DFT results

HSE06 hybrid DFT run on Fe on Pt's site in free-standing monolayer 1T-PtSe2 (remark: such sites, shapes and spins missed their lab check) finished: d_min(Fe–Se) in charge state -1 = 2.59 Å, QB(Fe) at q = -1 = 1.23 e